DFT results

When Bi3InTa4O16 in P1 is calculated with hybrid DFT (HSE06), the ΔHf is -2.27 eV/atom.

When triclinic Cd12CoAs23 in P1, #1 is calculated with r2SCAN+rVV10, the ΔHf is -0.07 eV/atom.